Compound; Symmetry; Case; Theory; Lowest static phonon frequency in the supercell at 300 K (SCPH, machine-learned potential) [1/cm]; Lowest static phonon frequency among unit-cell-doubling modes at 300 K from SCPH using a machine-learning interatomic potential [1/cm]; Anharmonicity measure σ^A at 300 K (SCPH, MLIP); F_vib(300 K, SCPH, MLIP) [meV atom⁻¹]; Lowest temperature of dynamical stability from SCPH with an MLIP [K]
CrB-type yttrium monosilicide; Cmcm; temperature: 300; PET-OMAD, anharmonic (SCPH), on a structure that the potential relaxed and DFT didn't; 49; 77; 0.17; -2.3; 0.0